| crystal | space group | theory | result |
|---|---|---|---|
| CaMg5P4 | P-3m1, trigonal | SG4 | elastic constant C13 33.49 GPa; elastic constant C33 101.6 GPa; elastic constant C44 41.32 GPa; ν_VRH 0.256; speed of sound (longitudinal, polycrystalline) 6.892 km/s; aggregate shear-wave velocity V_S 3.946 km/s |
| Al3AsSb2 | P3m1, trigonal | DFT-PBEsol | elastic constant C13 31.55 GPa; elastic constant C33 114.6 GPa; elastic constant C44 27.98 GPa; ν_VRH 0.270; estimated Vickers hardness (empirical correlation) 4.782 GPa; speed of sound (longitudinal, polycrystalline) 4.954 km/s |
| AlAsGeSe | P3m1 | optB88-vdW | elastic constant C13 14.43 GPa; elastic constant C33 30.30 GPa; elastic constant C44 10.26 GPa; ν_VRH 0.245 |
| AlHfZn | I4mm | DFT-PBEsol | elastic constant C13 87.37 GPa; elastic constant C33 141.6 GPa; elastic constant C44 85.97 GPa; direction-averaged ω_p 4.963 eV; in-plane Drude plasma frequency 5.568 eV; c-axis Drude plasma frequency 3.448 eV |
| AlPS4 | I-4, tetragonal | DFT-PBEsol | elastic constant C13 23.31 GPa; elastic constant C33 40.77 GPa; elastic constant C44 26.89 GPa; ν_VRH 0.226; speed of sound (longitudinal, polycrystalline) 4.438 km/s; aggregate shear-wave velocity V_S 2.641 km/s |
| Sc6CuP2 | P-62m | DFT-PBEsol | elastic constant C13 59.69 GPa; elastic constant C33 121.6 GPa; elastic constant C44 61.36 GPa; largest on-site spin moment 0.094 μB; ν_VRH 0.273; speed of sound (longitudinal, polycrystalline) 6.259 km/s |
| Sc5Co4Pt | P4/mmm, tetragonal | DFT-HSE06 | elastic constant C13 46.21 GPa; elastic constant C33 181.0 GPa; elastic constant C44 68.33 GPa; largest on-site spin moment 1.526 μB; ν_VRH 0.196; speed of sound (longitudinal, polycrystalline) 5.292 km/s |
| CrCu3As2 | P-4m2, tetragonal | DFT-PBEsol | elastic constant C13 92.01 GPa; elastic constant C33 253.0 GPa; elastic constant C44 11.37 GPa; largest on-site spin moment 1.710 μB; ν_VRH 0.385 |
| NaBZrO4 | I-4, tetragonal | DFT-PBEsol | elastic constant C13 30.92 GPa; elastic constant C33 86.94 GPa; elastic constant C44 18.75 GPa; ν_VRH 0.283; speed of sound (longitudinal, polycrystalline) 5.210 km/s; aggregate shear-wave velocity V_S 2.867 km/s |
| NaPbIrH6 | P3m1, trigonal | DFT (LDA) | elastic constant C13 13.23 GPa; elastic constant C33 31.05 GPa; elastic constant C44 1.40 GPa; ν_VRH 0.372 |
| In2Ga5P7 | R3m, rhombohedral | DFT-PBEsol | elastic constant C13 40.02 GPa; elastic constant C33 161.3 GPa; elastic constant C44 38.58 GPa; ν_VRH 0.260; estimated Vickers hardness (empirical correlation) 6.704 GPa; speed of sound (longitudinal, polycrystalline) 5.599 km/s |
| Cu3NbSe3Te | R3m | DFT-PBEsol | elastic constant C13 27.48 GPa; elastic constant C33 72.07 GPa; elastic constant C44 30.30 GPa; ν_VRH 0.237; speed of sound (longitudinal, polycrystalline) 3.536 km/s; aggregate shear-wave velocity V_S 2.075 km/s |
| TiSiC2 | P63mc, hexagonal | DFT-PBEsol | elastic constant C13 128.6 GPa; elastic constant C33 248.1 GPa; elastic constant C44 53.78 GPa; ν_VRH 0.320; speed of sound (longitudinal, polycrystalline) 8.958 km/s; aggregate shear-wave velocity V_S 4.608 km/s |
| Zn7S2Se2Te3 | R3m, rhombohedral | DFT-PBEsol | elastic constant C13 35.51 GPa; elastic constant C33 112.3 GPa; elastic constant C44 23.42 GPa; ν_VRH 0.302; speed of sound (longitudinal, polycrystalline) 4.247 km/s; aggregate shear-wave velocity V_S 2.263 km/s |
| Pt2CuB | P-3m1, trigonal | DFT-PBEsol | elastic constant C13 195.5 GPa; elastic constant C33 228.6 GPa; elastic constant C44 107.2 GPa; direction-averaged ω_p 5.271 eV; in-plane Drude plasma frequency 4.673 eV; c-axis Drude plasma frequency 6.299 eV |
| BeSiSb2 | I-42d, tetragonal | DFT (LDA) | elastic constant C13 44.04 GPa; elastic constant C33 109.1 GPa; elastic constant C44 53.06 GPa; ν_VRH 0.229; speed of sound (longitudinal, polycrystalline) 5.003 km/s; aggregate shear-wave velocity V_S 2.965 km/s |